DFT results

- Al3Pd2Eu (P6/mmm): r2SCAN (remark: metallic, and in good metals electrons carry most of the heat) B/G 2.07, longitudinal wave speed c_L 5.04 km s⁻¹, transverse sound velocity 2.73 km s⁻¹, Debye sound velocity v_D 3.05 km s⁻¹, θ_Debye 345 K, κ_min 0.84 W/(m·K)
- Ni6VGe (P4/mmm): r2SCAN germanium 4p occupation number per atom 3.2, normalized first moment of the occupied Ge 4p projected density of states about E_F -5.10 eV
- CaC2O4N4H6 (P21/c): r2SCAN+rVV10 valence-band separation E_v1 − E_v2 0.06 eV
- InZn4Ba2Si3 (P-4m2): r2SCAN average partial charge on barium by Bader partitioning 1.21 e, average partial charge on zinc by Bader partitioning -0.01 e, average partial charge on indium by Bader partitioning -0.09 e, average partial charge on silicon by Bader partitioning -0.77 e
- CsVO2(SeO3) (P21): r2SCAN shifted to the HSE06 gap RI at 589 nm (29° from the c axis) 1.85, refractive index for 589 nm light polarised parallel to the b-axis 1.88, refractive index at 589 nm for light polarized at 31° to a 1.90
- AuRbSe2S (C2/c): r2SCAN+rVV10 electron effective mass m_n* (density of states) 1.3 m_e, effective conduction band density of states (300 K) 3.7e+19 cm⁻³, energy separation between the two lowest conduction bands 0.35 eV, effective hole mass 0.78 m_e, hole density-of-states effective mass 1.3 m_e, N_V (300 K) 3.7e+19 cm⁻³
- ZnPbO2 (Pmn21): r2SCAN + SOC magnitude of the valence-band spin splitting 2 meV, conduction-band spin splitting 230 meV, spin-splitting parameter α of the conduction band 3.1 eV Å
- Nb2LaNaO7 (I-4m2): r2SCAN shifted to the HSE06 gap long-wavelength index of refraction 2.01, optical permittivity ε_opt 4.03, n at 589 nm 2.06, long-wavelength Δn 0.036, birefringence value (Δn) at λ = 589 nm 0.028, V_d 28
- La6TcO12 (R-3): r2SCAN calculated minimum direct energy gap 0.38 eV
- PdIrMgSc (P4mm): r2SCAN (ρλ)_max (worst transport axis) 32.5 ×10⁻¹⁶ Ω m²
- LaFeC (Fmmm): r2SCAN+rVV10 average partial charge on lanthanum by Bader partitioning 0.95 e, average partial charge on iron by Bader partitioning 0.52 e, average partial charge on carbon by Bader partitioning -1.47 e
- Ni4TiHf2Ge4 (Immm): r2SCAN hafnium 5d density of states at the Fermi energy per eV per hafnium atom 0.25, titanium 3d density of states at the Fermi energy per eV per titanium atom 0.40, nickel 3d density of states at the Fermi energy per eV per nickel atom 0.36, germanium 4s density of states at the Fermi energy per eV per germanium atom 0.014, germanium 4p density of states at the Fermi energy per eV per germanium atom 0.13